Calculated properties

## tetragonal AgAl₂CuS₄ in I4̄2m, tetragonal
r²SCAN+D3(BJ) results
static k value: 7.7

## orthorhombic Ag₂S₄SiZn in Pmn2₁, orthorhombic, +2% biaxial strain in the (001) plane
r²SCAN results
static k value: 8.8

## trigonal Mg₈OTe₇ in P3m1, trigonal
PBEsol results
remark: doubtful
static k value: 9.8

## Y4N2Br5Cl in Cm
PBEsol results
static k value: 8.3

## tetragonal silicon(IV) sulfide
r²SCAN results
static k value: 7.1

## tetragonal Al₂MgSe₄ in I4̄2m, tetragonal
LDA results
static k value: 8.4

## orthorhombic B₃P₂Sb in Imm2, orthorhombic
PBEsol results
remark: doubtful
static k value: 10.9

## orthorhombic AlAs₂Ga₃P₂ in Pmm2, orthorhombic
PBEsol results
remark: doubtful
static k value: 13.2

## monoclinic Ag₂Al₂SSe₂Te in C2, monoclinic, +1% biaxial strain in the (001) plane, other dimensions held
PBEsol results
remark: doubtful
static k value: 10.0

## Ga2AlAsSe2S in Cm
PBEsol results
remark: doubtful
static k value: 11.2

## tetragonal LiNaO₄SiSr in I4̄, tetragonal
PBEsol results
static k value: 10.6

## orthorhombic Ag₂Rb₂Se₄Ti in C222, orthorhombic
r²SCAN results
static k value: 9.5

## triclinic Bi₂K₂O₅ in P1, triclinic
PBEsol results
static k value: 10.9

## orthorhombic AlCa₂NO₂ in Cmc2₁, orthorhombic
r²SCAN results
static k value: 8.5

## monoclinic HfO₃Sn in P2₁/m, monoclinic
PBEsol results
static k value: 18.6

## tetragonal GaLuNa₂S₄ in I4̄, tetragonal
PBEsol results
static k value: 7.5

## Ba2CdB2O6 in C2/m
r²SCAN results
static k value: 11.9

## rhombohedral Na₂O₆SiTe in R3, rhombohedral
PBEsol results
static k value: 7.9

## orthorhombic CdS₂SeZn₂ in C222, orthorhombic
r²SCAN results
remark: doubtful: two programs disagree under PBEsol
static k value: 18.4

## CsSeO4 in P-1
PBEsol results
static k value: 6.5

## monoclinic AcCs₂LaSe₄ in P2/m, monoclinic
r²SCAN results
static k value: 11.7

## CsAuCdSe2 in Cmme, +1.5% biaxial strain in the (001) plane, other dimensions held
r²SCAN results
static k value: 11.2

## monoclinic BeS₃TeZn₃ in Cm, monoclinic
PBEsol results
static k value: 9.6

## monoclinic AcK₂LaS₄ in P2/m, monoclinic
r²SCAN results
static k value: 11.7

## triclinic CdN₁₂Zn in P1, triclinic
r²SCAN results
static k value: 5.7

## InAl3P4 in P3m1, +6.75% shear strain between [0001] and [1-100]
PBEsol results
static k value: 11.4

## orthorhombic N₃PZn₂ in Cmc2₁, orthorhombic
r²SCAN results
static k value: 10.4

## CaPdF6 in Fm-3m
PBEsol results
static k value: 4.7

## Rb2YScSe4 in P2/m, +1.2% uniaxial strain along [001]
PBEsol results
static k value: 14.5

## trigonal F₆GeLiNa in P312, trigonal
PBEsol results
static k value: 5.2

## tetragonal CuIn₂LiTe₄ in I4̄2m, tetragonal
r²SCAN+D3(BJ)-ATM results
remark: doubtful
static k value: 11.5

## triclinic Lu₅O₁₂WY in P1, triclinic
PBEsol results
static k value: 24.1